ZnPdAu6 (space group I4/mmm) / SCAN (remark: doubtful) / density of electronic states g(E) within roughly 0.2 eV on either side of the Fermi level 0.311 states/eV per atom
orthorhombic Fe3Se (space group Cmcm) / HSE06 / calculated energy gap 0.0 eV
trigonal PtPd2 (space group P-3m1), (0001) in-plane biaxial strain of +3% / r2SCAN / density of electronic states g(E) within roughly 0.2 eV on either side of the Fermi level 1.794 states/eV per atom / mean magnitude of the group velocity on the Fermi surface 3.158 10⁵ m/s / strain energy 23.22 meV/atom / mean in-plane stress (negative in compression) 7.770 GPa
rhombohedral SrAlGaB2O7 (space group R3), (0001)-plane biaxial strain: +3%, cell clamped out of plane / r2SCAN0 / calculated direct gap Eg,dir 7.024 eV / strain energy 19.23 meV/atom / mean in-plane stress (negative in compression) 6.903 GPa